{"compound": "Sr adatom on free-standing O-doped 1H-WS2 monolayer (one upper-face S replaced by O)", "system": "where it lands from above", "method": "r²SCAN+rVV10", "remark": "the spin state depends on the k-mesh", "Hirshfeld-partitioned spin magnetization on Sr [μ_B]": 0.47, "net magnetic moment (spin) [μ_B]": 2}